Computed values

compound  space group  system  functional  remark  result
monoclinic Ti4RuNi3Si4  Pm, No. 6  -  DFT-r2SCAN  -  lattice constant a 6.187 Å; lattice constant b 3.666 Å; lattice constant c 7.058 Å
monoclinic Zr2TiSnTe8  P2/m, No. 10  I_Te (next to 1 Sn, 1 Ti and 1 Zr), substituted fraction x = 1/16  TM  doubtful: it includes the strain energy of another functional's geometry  substitution energy -0.71 eV
trigonal RhCo3Pt2(10-10)  P-3m1, No. 164  film thickness 9.2 Å  SOGGA  -  density of states within about 0.2 eV of the Fermi level 1.247 states/eV per atom; spin polarisation near the Fermi level -53.61 %; largest spin moment on one atom 2.008 μB
cubic NbRhCo4  F-43m, No. 216  -  MS1  -  density of states within about 0.4 eV of the Fermi level 0.990 states/eV per atom; spin polarisation near the Fermi level -51.45 %; largest spin moment on one atom 1.715 μB
L12 PtNi3  Pm-3m  Ca substituting for Ni, 1 in 24  DFT-r2SCAN  doubtful  net spin moment of the cell 20.68 μB
ε-Ti2N  -  Ta_Ti, substituted fraction x = 1/16  DFT-r2SCAN  -  substitution energy 0.69 eV
ScGaAlP3  C222  -  r2SCAN+rVV10  doubtful  hole mass (harmonic mean over directions) 0.721 m_e
monoclinic Co3Pd2Ni5  Cm, No. 8  Co_Pd[0] (next to 5 Co, 3 Ni and 5 Pd), 30 atoms/cell  DFT-r2SCAN  -  density of states within about 0.4 eV of the Fermi level 1.048 states/eV per atom; spin polarisation near the Fermi level -72.63 %; net spin moment of the cell 31.79 μB; largest spin moment on one atom 2.094 μB